Calculated properties

Crystal, Case, Method, Remark, E − E_Pca2_1 [meV per formula unit]
antipolar orthorhombic (Pbca) HfO2 with Ti on 12.5% of the cation sites, "stress-free, one quasi-random Hf28Ti4O64 cell", r2SCAN+rVV10, not checked against measurements, -15.2